According to rVV10, the (110) rock-salt PbSe surface (t_film = 8.8 Å) has a computed direct gap Eg,dir of 1.094 eV. Experiment gives bulk PbSe (rocksalt, Fm-3m) a smallest direct gap of 0.29 eV (300 K).

At the PBE+D3(BJ) level, a (010)-oriented film of MgZn2S3 (~12 Å thick ({110} of the parent cubic lattice), outermost S replaced by Te) shows an electron affinity χ of 3.24 eV.

According to DFT (r2SCAN), the (11-20) rhombohedral perovskite CsGeCl3 surface (t_film = 11.6 Å) has a γ_surf of 0.08 J/m2.

At the DFT (r2SCAN) level, the (010) Hf2CN surface (No. 59) (t_film = 4.6 Å) shows a workfunction of 2.34 eV.